First-principles data

PBEsol ΔSCF on r2SCAN+rVV10 geometries run on bare bixbyite In2O3(111), surface In atom (bonded to 5 O, and to Cl of the adsorbate; 0.9 Å below the adsorbate-free surface's top heavy atom; one of 2 alike) beside reacted HCl (split into Cl (on In) and H (on O)), coverage 0.56 per nm² (remark: its lab check passed, but had no case like this; its calibration, in a metal, may not carry over; other products may be lower) finished: In 3d5/2 binding energy (referenced to the vacuum level of the adsorbate-free surface, calibrated to one measured line) = 449.53 eV